formula; case; method; remark; result
amorphous Ga-Zn-O with Ga:Zn = 2:1; O atom (neighbours Ga at 1.81 Å (which has 4 O), Ga at 1.85 Å (4 O), Zn at 1.93 Å (4 O)), defect-free, quenched sample 1, 1 eV broadening, energy scale calibrated to ZnO's measured peak; r2SCAN with half a core hole; "not checked against measurements; a learned potential made the glass"; "maximum cross-section σ_max of the 1st of 2 O K-edge absorption peaks 1.47 Mb; O K-edge XAS peak cross-section (peak 2 of 2) 0.54 Mb"
amorphous InGaZnO4 (cooled at 3 K/ps); "O atom (neighbours In at 2.08 Å (which has 5 O), In at 2.10 Å (4 O), In at 2.17 Å (6 O); 2.85 Å from the defect) at an O vacancy (charge 0; the missing O was bonded to 1 In, 1 Ga and 2 Zn; nearest metals Ga at 1.7 Å, Zn at 1.7 Å, In at 2.6 Å, Zn at 2.8 Å and Ga at 3.7 Å), 1 eV broadening, energy scale calibrated to ZnO's measured peak"; r2SCAN with half a core hole; "not checked against measurements; a learned potential made the glass"; "maximum cross-section σ_max of the 1st of 3 O K-edge absorption peaks 1.13 Mb; O K-edge XAS peak cross-section (peak 2 of 3) 0.87 Mb; oxygen K-edge X-ray absorption cross section at peak 3 of 3 0.50 Mb"
amorphous Ga-Zn-O with Ga:Zn = 1:2; "O atom (neighbours Zn at 1.83 Å (which has 3 O), Zn at 1.90 Å (4 O), Zn at 1.98 Å (4 O); 2.98 Å from the defect) at an O vacancy (charge +2; the missing O was bonded to 4 Zn; nearest metals Zn at 1.9 Å, Zn at 2.1 Å, Zn at 2.4 Å, Zn at 3.0 Å and Zn at 3.3 Å), 1 eV broadening, energy scale calibrated to ZnO's measured peak"; r2SCAN with a full core hole; "not checked against measurements; a learned potential made the glass"; "maximum cross-section σ_max of the 1st of 4 O K-edge absorption peaks 0.97 Mb; O K-edge XAS peak cross-section (peak 2 of 4) 0.79 Mb; oxygen K-edge X-ray absorption cross section at peak 3 of 4 0.61 Mb; σ_abs at the 4th of 4 O K-edge maxima 0.45 Mb"
amorphous In-Ga-O with In:Ga = 2:1; "O atom (of a hydroxyl; neighbours Ga at 1.99 Å (which has 5 O), Ga at 2.01 Å (6 O), In at 2.31 Å (6 O); H at 1.022 Å; 1.02 Å from the defect) at interstitial H (charge +1; as a hydroxyl; nearest metals Ga at 2.4 Å, Ga at 2.4 Å, Ga at 2.4 Å, In at 2.8 Å and In at 2.9 Å), 1 eV broadening, energy scale calibrated to ZnO's measured peak"; r2SCAN with half a core hole; "not checked against measurements; a learned potential made the glass"; "maximum cross-section σ_max of the 1st of 2 O K-edge absorption peaks 0.82 Mb; O K-edge XAS peak cross-section (peak 2 of 2) 1.56 Mb"
amorphous Ga-Zn-O with Ga:Zn = 5:1; O atom (neighbours Ga at 1.81 Å (which has 4 O), Ga at 1.83 Å (4 O), Zn at 2.27 Å (5 O)), defect-free, quenched sample 7, 1 eV broadening, energy scale calibrated to ZnO's measured peak; r2SCAN with half a core hole; "not checked against measurements; a learned potential made the glass"; "maximum cross-section σ_max of the 1st of 2 O K-edge absorption peaks 1.16 Mb; O K-edge XAS peak cross-section (peak 2 of 2) 1.14 Mb"
amorphous In-Ga-Zn oxide (In:Ga:Zn = 2:3:1); O atom (neighbours Ga at 1.86 Å (which has 4 O), In at 2.05 Å (5 O), Ga at 2.23 Å (5 O)), defect-free, quenched sample 6, 1 eV broadening, energy scale calibrated to ZnO's measured peak; r2SCAN with half a core hole; "not checked against measurements; a learned potential made the glass"; "maximum cross-section σ_max of the 1st of 3 O K-edge absorption peaks 1.03 Mb; O K-edge XAS peak cross-section (peak 2 of 3) 1.03 Mb; oxygen K-edge X-ray absorption cross section at peak 3 of 3 0.41 Mb"
amorphous In-Ga-O with In:Ga = 1:5; "O atom (of a hydroxyl; neighbours Ga at 1.84 Å (which has 4 O), In at 2.15 Å (6 O); H at 0.987 Å; 0.99 Å from the defect) at interstitial H (charge +1; as a hydroxyl; nearest metals Ga at 2.2 Å, Ga at 2.5 Å, In at 2.6 Å, Ga at 2.8 Å and Ga at 3.0 Å), 1 eV broadening, energy scale calibrated to ZnO's measured peak"; LAK with a full core hole on r2SCAN geometries; "not checked against measurements; a learned potential made the glass"; "maximum cross-section σ_max of the 1st of 2 O K-edge absorption peaks 1.03 Mb; O K-edge XAS peak cross-section (peak 2 of 2) 1.40 Mb"
In-Ga-Zn oxide (amorphous, 3:2:1 metal atomic ratio); "O atom (neighbours Ga at 1.86 Å (which has 4 O), Ga at 1.98 Å (5 O), In at 2.18 Å (6 O), In at 2.26 Å (5 O); 3.97 Å from the defect) at an O vacancy (charge 0; the missing O was bonded to 2 In and 1 Ga; nearest metals In at 1.7 Å, In at 1.9 Å, Ga at 2.6 Å, Ga at 3.1 Å and Ga at 3.4 Å), 1 eV broadening, energy scale calibrated to ZnO's measured peak"; r2SCAN with half a core hole; "not checked against measurements; a learned potential made the glass"; "maximum cross-section σ_max of the 1st of 4 O K-edge absorption peaks 1.17 Mb; O K-edge XAS peak cross-section (peak 2 of 4) 0.91 Mb; oxygen K-edge X-ray absorption cross section at peak 3 of 4 0.87 Mb; σ_abs at the 4th of 4 O K-edge maxima 0.79 Mb"
amorphous In-Ga-Zn oxide (In:Ga:Zn = 1:4:1); O atom (neighbours Ga at 1.84 Å (which has 4 O), Ga at 1.89 Å (4 O), Zn at 1.96 Å (4 O)), defect-free, quenched sample 7, 1 eV broadening, energy scale calibrated to ZnO's measured peak; LAK with a full core hole on r2SCAN geometries; "not checked against measurements; a learned potential made the glass"; "maximum cross-section σ_max of the 1st of 4 O K-edge absorption peaks 0.85 Mb; O K-edge XAS peak cross-section (peak 2 of 4) 1.17 Mb; oxygen K-edge X-ray absorption cross section at peak 3 of 4 0.98 Mb; σ_abs at the 4th of 4 O K-edge maxima 0.38 Mb"
In-Ga-Zn oxide (amorphous, 2:1:3 metal atomic ratio); "O atom (of a hydroxyl; neighbours In at 2.16 Å (which has 6 O), In at 2.22 Å (5 O), Zn at 2.28 Å (5 O); H at 0.964 Å; 0.96 Å from the defect) at interstitial H (charge +1; as a hydroxyl; nearest metals In at 2.7 Å, In at 2.8 Å, Zn at 2.8 Å, Zn at 2.8 Å and Ga at 3.1 Å), 1 eV broadening, energy scale calibrated to ZnO's measured peak"; r2SCAN with half a core hole; "not checked against measurements; a learned potential made the glass; includes a lasting rearrangement of the glass"; "maximum cross-section σ_max of the 1st of 2 O K-edge absorption peaks 1.10 Mb; O K-edge XAS peak cross-section (peak 2 of 2) 1.13 Mb"